Q: What does r2SCAN on HSE06 geometries give for Mo on Si's site in 4H-SiC (space group P63mc) (4H polytype, charge -1, spin 3/2, on the quasi-cubic site of Si, about Cs symmetry, nucleus: Si with 4 C at 1.84 to 1.90 Å, 3.09 Å from the atom with the most spin, mean of 2 alike) (remark: the isotropic part lacks core polarization)?
A: The isotropic ²⁹Si hyperfine coupling a is -23.0 MHz and the axial ²⁹Si hyperfine coupling b (A∥ = a + 2b) is -0.80 MHz.

Task: estimate the r2SCAN on HSE06 geometries result for a S–As defect pair (S_{Si}–As_{Si}) in Si-I (charge 0, spin 1/2, about Cs symmetry, nucleus: Si with 4 Si at 2.35 to 2.36 Å, 3.84 Å from the atom with the most spin, mean of 2 alike) (remark: the cell is far too small for this state; the isotropic part lacks core polarization).
Answer: isotropic ²⁹Si hyperfine coupling a -19.0 MHz and axial ²⁹Si hyperfine coupling b (A∥ = a + 2b) -0.75 MHz

Task: estimate the PBEsol on HSE06 geometries result for a Ge–Ge defect pair (Ge_{Si}–Ge_{Si}) in β-Si3N4 (space group P6_3/m) (charge -1, spin 1/2, about C1 symmetry, nucleus: Si with 4 N at 1.66 to 1.74 Å, 3.07 Å from the atom with the most spin) (remark: this charge is never the stable one; the isotropic part lacks core polarization).
Answer: isotropic ²⁹Si hyperfine coupling a -42.6 MHz and axial ²⁹Si hyperfine coupling b (A∥ = a + 2b) -4.54 MHz

Q: What does r2SCAN on HSE06 geometries give for a P–B defect pair (P_{Si}–B_{Si}) in Si2N2O (space group Cmc2_1) (charge +1, spin 1/2, about C1 symmetry, nucleus: Si with 1 O at 1.61 Å and 3 N at 1.70 to 1.82 Å, 1.82 Å from the atom with the most spin) (remark: not fully relaxed; the isotropic part lacks core polarization)?
A: The isotropic ²⁹Si hyperfine coupling a is 23.4 MHz and the axial ²⁹Si hyperfine coupling b (A∥ = a + 2b) is 0.46 MHz.